DFT results

According to PET-OMat-S+D3(BJ) (machine-learned potential), a neutral Al-on-In antisite (site 3 of 3) in In3Ga2AlP6 (P3m1) (36-atom cell, from the pure elements) has a formation enthalpy of -0.9 eV. At the GFN1-xTB (tight binding) level, Ge5SiC2 (R3m) shows a DOS near E_F (about ±0.4 eV) of 0.099 states/eV per atom.